First-principles data

Q: What does MGGAC give for MnWC₂ (No. 194)?
A: The theoretical band gap is 0.00 eV.

Task: estimate the DFT-PBEsol result for Ni₇Ag₂ (No. 189) (using the Ni₇Cu₂ cell parameters).
Answer: aggregate shear-wave velocity VS 2.125 km s⁻¹ and Debye temperature from elastic constants 326.6 K

Task: estimate the GAM result for LiCuAg₃Zn₄ (No. 44) (+1% biaxial strain parallel to (010)).
Answer: volume per atom 16.5 Å³/atom

Q: What does HSE06+D3 give for C16H11N3 (P-1) (at 1 GPa)?
A: The first-shell H bond distance (max.) is 1.083 Å and the relative volume change is -7.088 %.

Task: estimate the r2SCAN+rVV10 result for TiNb₅NiPt (No. 25).
Answer: density of electronic states g(E) within roughly 0.2 eV on either side of the Fermi level 0.763 states/eV per atom

Task: estimate the hybrid DFT (HSE06) result for YScNb₃C₄ (No. 8) (under biaxial strain of +2.4% in the (001) plane, other dimensions fixed).
Answer: theoretical band gap 0.00 eV

Q: What does revPBE0 give for As₄Se₂S₃ (No. 15)?
A: The photon energy at which the absorption coefficient reaches 10 μm⁻¹ is 2.908 eV, the reflectance at 589 nm is 25.99 %, the index of refraction n for 589 nm light is 3.080, the index of refraction n for 193 nm light is 2.277 and the extinction coefficient κ (λ = 193 nm) is 1.797.

Task: estimate the PET-OMAD-S+D3(BJ) (machine-learned potential) result for CdZnSSe (No. 186) (-1% biaxial strain parallel to (10-10)).
Answer: energy relative to the unstrained structure 1.365 meV per atom and average in-plane stress (tensile positive) -0.946 GPa